Crystal & Space group & System & Theory & Remark & Substitutional energy [eV] \\
\hline
GaAl2ScO6 & R3 & germanium incorporated on the aluminum sublattice (GeAl) (site 2 of 2), 1 in 8 & MACE-MPA-0 (machine-learned potential) & - & 3.89 \\
AlIn6P6As & R3m & tin incorporated on the indium sublattice (SnIn) (site 1 of 6), 1 in 18 & PBEsol & doubtful: it relaxed to a cell whose proportions differ from the given one's by over 8% & 0.94 \\
V5P3 & P63/mcm & C substituting for P, 1 in 12 & PBEsol & - & 2.23 \\
Zn4Cu2La & I4/mmm & yttrium incorporated on the lanthanum sublattice (YLa), 1 in 4 & HSE06 & - & -0.10 \\
SrWO4 (strontium tungsten oxide) & C2/c & scandium incorporated on the strontium sublattice (ScSr), 1 in 4 & PBEsol & doubtful: it relaxed to a cell whose proportions differ from the given one's by over 8% & 1.75 \\
Sn2Pt9Sb & P4/mmm & iron incorporated on the platinum sublattice (FePt) (site 2 of 4), 1 in 18 & PET-OMat-S (machine-learned potential) & - & 0.55 \\
GaTlF6 & R-3 & zinc incorporated on the gallium sublattice (ZnGa), 1 in 4 & r2SCAN & - & 4.39 \\
NbSe2 (niobium(IV) selenide) & P63/mmc & sulfur incorporated on the selenium sublattice (SSe) (site 2 of 2), 1 in 32 & PET-OMat-S (machine-learned potential) & doubtful: it includes the strain energy of another functional's geometry & -0.19 \\
D022 tantalum trialuminide & I4/mmm & rhenium incorporated on the aluminum sublattice (ReAl) (site 1 of 2), 1 in 27 & HSE06 & - & 1.94 \\
NiZr2Ge2 & C2/m & cobalt incorporated on the nickel sublattice (CoNi), 1 in 6 & vdW-DF-C09 & doubtful: it includes the strain energy of another functional's geometry & 0.17 \\
SrCu3O4 & Pm-3n & Sb substituting for Cu, 1 in 12 & r2SCAN+SOC & - & -0.30 \\
SnZnTl2Se4 & I-42m & bismuth incorporated on the zinc sublattice (BiZn), 1 in 4 & vdW-DF-cx & doubtful: it includes the strain energy of another functional's geometry & 1.57 \\